We ran PBE+U on monoclinic VScO₂F₂ (C2/c) and found that its magnetic moment per atom is 0.33 μB per atom.
When cubic Ni₂CdO₄ (Fd3̄m) is calculated with BLYP, the magnetic moment per atom is 0.29 μB per atom.
We ran DFT-PBEsol on tetragonal manganese nickel nitride (P4̄m2) ((001) biaxial strain, ε = -1.2%) and found that its magnetic moment per atom is 0.00 μB per atom.
When monoclinic PtCo₂Fe (P2/m) is calculated with DFT-PBE, the magnetic moment per atom is 1.61 μB per atom.
We ran DFT-PBE on a 2D sheet of manganese iodide (uniaxial strain ε_xx = -2%, x ∥ shortest lattice vector) and found that its magnetic moment per atom is 0.00 μB per atom.
When tetragonal Mn₃O₂F₄ (P4₂/mnm) is calculated with PBE+U, the magnetic moment per atom is 1.44 μB per atom.
When TiBiFe2O6 (R3) (+2% biaxial strain in the (0001) plane, other dimensions held) is calculated with DFT-PBEsol, the magnetic moment per atom is 0.01 μB per atom.
We ran DFT (LDA) on CrSbS3 (P3m1) and found that its magnetic moment per atom is 0.59 μB per atom.